First-principles data

compound  case  theory  remark  result
SiH₂ClCH₃ + AlH₃ → SiH₃Cl + AlH₂(CH₃) (gas-phase ligand exchange)  -  ωB97M-V//ωB97X-D3(BJ)  not checked against measurements  ΔH_rxn at 298 K 8.0 kJ mol⁻¹; Gibbs free energy change for the reaction at 100 °C and 1 bar 2.3 kJ mol⁻¹; Gibbs free energy change for the reaction at 200 °C and 1 bar 1.1 kJ mol⁻¹; Gibbs free energy change for the reaction at 300 °C and 1 bar 0.0 kJ mol⁻¹; Gibbs free energy change for the reaction at 400 °C and 1 bar -1.0 kJ mol⁻¹
O vacancy with added F near the interface of SiO2 on the polar faces of 4H-SiC (model 3)  0.8 Å into the amorphous SiO2 from interface 1, the Si face, (0001), of 4H-SiC against SiO2  HSE06 hybrid DFT  one site in one model; the passivant doesn't stay bonded at the defect; its depth differs with its charge; this method missed its lab check  trap energy ET − EV for the +1/0 transition, with EV of 4H-SiC 1.41 eV